crystal, space group, theory, result
YZnGa, Imm2, r²SCAN, unsigned quadrupole coupling constant (QCC) of Ga 29.7 MHz; highest ν_NQR(Ga) 14.8 MHz
ScNb(PO₄)₂(SO₄), "Cc, no. 9", r²SCAN, unsigned quadrupole coupling constant (QCC) of Nb 62.4 MHz; highest ν_NQR(Nb) 10.2 MHz; EFG Vzz (S) -2.45 ×10²¹ V/m²; quadrupole asymmetry parameter for sulfur 0.49; unsigned quadrupole coupling constant (QCC) of S 4.11 MHz; highest ν_NQR(S) 2.14 MHz
BaZnMnF7, P21/c, r2SCAN+U, unsigned quadrupole coupling constant (QCC) of Zn 12.4 MHz; highest ν_NQR(Zn) 3.58 MHz; EFG Vzz (Mn) -7.29 ×10²¹ V/m²; quadrupole asymmetry parameter for manganese 0.70; unsigned quadrupole coupling constant (QCC) of Mn 58.2 MHz; highest ν_NQR(Mn) 16.2 MHz
CaLaY14, Amm2, r²SCAN, unsigned quadrupole coupling constant (QCC) of La 2.38 MHz; highest ν_NQR(La) 0.502 MHz
NiNTe, "P2₁/c, no. 14", r2SCAN+rVV10, unsigned quadrupole coupling constant (QCC) of N 5.55 MHz; highest ν_NQR(N) 4.17 MHz; EFG Vzz (Te) 19.5 ×10²¹ V/m²; quadrupole asymmetry parameter for tellurium 0.61
Sr₄MnRuO₈, "P4/mmm, no. 123", r2SCAN+U, unsigned quadrupole coupling constant (QCC) of Ru 81.8 MHz; highest ν_NQR(Ru) 22.8 MHz
SrScIrO₆, "P312, no. 149", r²SCAN, unsigned quadrupole coupling constant (QCC) of Sc 7.27 MHz; highest ν_NQR(Sc) 1.56 MHz; EFG Vzz (O) 6.12 ×10²¹ V/m²; quadrupole asymmetry parameter for oxygen 0.63; unsigned quadrupole coupling constant (QCC) of O 3.79 MHz; highest ν_NQR(O) 1.07 MHz
Sc₂Hf₃Zr, "C2/c, no. 15", r²SCAN, unsigned quadrupole coupling constant (QCC) of Zr 28.5 MHz; highest ν_NQR(Zr) 8.54 MHz
BaLaAuSe3, Cmcm, r2SCAN+rVV10, unsigned quadrupole coupling constant (QCC) of La 16.5 MHz; highest ν_NQR(La) 3.49 MHz
SrMg₂SnGe, "I4mm, no. 107", r²SCAN, unsigned quadrupole coupling constant (QCC) of Ge 48.7 MHz; highest ν_NQR(Ge) 8.12 MHz
SrCuAu4Sn2, R-3m, r²SCAN, unsigned quadrupole coupling constant (QCC) of Cu 7.40 MHz; highest ν_NQR(Cu) 3.70 MHz; EFG Vzz (Sn) 3.73 ×10²¹ V/m²; quadrupole asymmetry parameter for tin 0.00
SrLa₂Ni, "R3m, no. 160", r²SCAN, unsigned quadrupole coupling constant (QCC) of Ni 4.33 MHz; highest ν_NQR(Ni) 2.16 MHz
CuMnTeO₆, "Pc, no. 7", r2SCAN+U, unsigned quadrupole coupling constant (QCC) of Mn 14.4 MHz; highest ν_NQR(Mn) 4.26 MHz; EFG Vzz (Te) -2.77 ×10²¹ V/m²; quadrupole asymmetry parameter for tellurium 0.89
NaLiMn₂Br₆, "R3, no. 146", r2SCAN+U+rVV10, unsigned quadrupole coupling constant (QCC) of Li 0.0098 MHz; highest ν_NQR(Li) 0.0049 MHz
CaLa₂Cu₂, "P4/mbm, no. 127", r²SCAN, unsigned quadrupole coupling constant (QCC) of La 20.4 MHz; highest ν_NQR(La) 4.32 MHz; EFG Vzz (Cu) -4.16 ×10²¹ V/m²; quadrupole asymmetry parameter for copper 0.86; unsigned quadrupole coupling constant (QCC) of Cu 22.1 MHz; highest ν_NQR(Cu) 12.4 MHz
Ag₂InGaS₄, "I-4, no. 82", r²SCAN, unsigned quadrupole coupling constant (QCC) of Ga 0.631 MHz; highest ν_NQR(Ga) 0.315 MHz; EFG Vzz (S) -7.65 ×10²¹ V/m²; quadrupole asymmetry parameter for sulfur 0.86; unsigned quadrupole coupling constant (QCC) of S 12.8 MHz; highest ν_NQR(S) 7.16 MHz
Na₂GeTeO₆, "P-31c, no. 163", r²SCAN, unsigned quadrupole coupling constant (QCC) of Ge 3.95 MHz; highest ν_NQR(Ge) 0.658 MHz; EFG Vzz (Te) 2.09 ×10²¹ V/m²; quadrupole asymmetry parameter for tellurium 0.00; EFG Vzz (O) 10.7 ×10²¹ V/m²; quadrupole asymmetry parameter for oxygen 0.76
Na₃LiHf₂O₆, "C2/m, no. 12", r²SCAN, unsigned quadrupole coupling constant (QCC) of Hf 827 MHz; highest ν_NQR(Hf) 177 MHz
Pd₂VAl, "P4/mmm, no. 123", r²SCAN, unsigned quadrupole coupling constant (QCC) of V 2.50 MHz; highest ν_NQR(V) 0.536 MHz; EFG Vzz (Al) -0.23 ×10²¹ V/m²; quadrupole asymmetry parameter for aluminum 0.00; unsigned quadrupole coupling constant (QCC) of Al 0.826 MHz; highest ν_NQR(Al) 0.248 MHz
SrCa₂ScSe₄, "P2/m, no. 10", r2SCAN+rVV10, unsigned quadrupole coupling constant (QCC) of Sc 1.69 MHz; highest ν_NQR(Sc) 0.355 MHz
Mg14NiVO16, P4/mmm, r2SCAN+U, unsigned quadrupole coupling constant (QCC) of V 1.23 MHz; highest ν_NQR(V) 0.264 MHz
Sc3RuPd2Ga3, P-62m, r²SCAN, unsigned quadrupole coupling constant (QCC) of Ru 111 MHz; highest ν_NQR(Ru) 33.2 MHz; EFG Vzz (Pd) 14.6 ×10²¹ V/m²; quadrupole asymmetry parameter for palladium 0.00; unsigned quadrupole coupling constant (QCC) of Pd 233 MHz; highest ν_NQR(Pd) 69.8 MHz
BaMnSe₃, "C2/c, no. 15", r2SCAN+rVV10, unsigned quadrupole coupling constant (QCC) of Mn 11.2 MHz; highest ν_NQR(Mn) 3.12 MHz
Zn₂TaN₃, "Cmc2₁, no. 36", r²SCAN, unsigned quadrupole coupling constant (QCC) of Ta 524 MHz; highest ν_NQR(Ta) 103 MHz
Y₃Mg₃IrCuAl, "P-6, no. 174", r²SCAN, unsigned quadrupole coupling constant (QCC) of Al 6.49 MHz; highest ν_NQR(Al) 1.95 MHz
Cs₂CaZn₃F₁₂, "R-3m, no. 166", r²SCAN, unsigned quadrupole coupling constant (QCC) of Ca 2.89 MHz; highest ν_NQR(Ca) 0.619 MHz; EFG Vzz (Zn) -0.93 ×10²¹ V/m²; quadrupole asymmetry parameter for zinc 0.38; unsigned quadrupole coupling constant (QCC) of Zn 2.73 MHz; highest ν_NQR(Zn) 0.798 MHz
Sr₂CaSe₃, "P-3m1, no. 164", r2SCAN+rVV10, unsigned quadrupole coupling constant (QCC) of Ca 0.373 MHz; highest ν_NQR(Ca) 0.080 MHz
BaRu₂BP, "I4mm, no. 107", r²SCAN, unsigned quadrupole coupling constant (QCC) of Ru 138 MHz; highest ν_NQR(Ru) 41.0 MHz; EFG Vzz (B) 1.86 ×10²¹ V/m²; quadrupole asymmetry parameter for boron 0.00; unsigned quadrupole coupling constant (QCC) of B 1.83 MHz; highest ν_NQR(B) 0.914 MHz
NaPt₂Ga₂, "P4/mbm, no. 127", r²SCAN, unsigned quadrupole coupling constant (QCC) of Ga 15.5 MHz; highest ν_NQR(Ga) 7.74 MHz
AgCdInF₆, "P4₂nm, no. 102", r²SCAN, unsigned quadrupole coupling constant (QCC) of In 65.2 MHz; highest ν_NQR(In) 10.7 MHz
Sr₂Au₆ZnAl, "C2/m, no. 12", r²SCAN, unsigned quadrupole coupling constant (QCC) of Zn 17.8 MHz; highest ν_NQR(Zn) 5.34 MHz; EFG Vzz (Al) -2.08 ×10²¹ V/m²; quadrupole asymmetry parameter for aluminum 0.26; unsigned quadrupole coupling constant (QCC) of Al 7.37 MHz; highest ν_NQR(Al) 2.18 MHz
Pt₅ZnBi, "P4/mmm, no. 123", r²SCAN, unsigned quadrupole coupling constant (QCC) of Bi 152 MHz; highest ν_NQR(Bi) 25.4 MHz